DFT results

compound; symmetry; case; theory; remark; result
HfZr2C3; P-3m1; (10-10) surface, 11.4 Å film; TM; -; work function φ 3.60 eV
rhombohedral Sc6TeO12 (10-11) surface; R-3; d_slab = 11.8 Å; DFT (r2SCAN); -; specific surface energy 1.56 J/m²
MnRuFeGa; R3m; neutral Fe-on-Ga antisite, 32-atom cell, from the pure elements; BEEF-vdW; doubtful: it includes the strain energy of another functional's geometry; formation energy 1.19 eV
rhombohedral Co-Ni-Cu compound CoNiCu6 (11-20) surface; R3m; d_slab = 5.0 Å; DFT (r2SCAN); -; specific surface energy 2.00 J/m²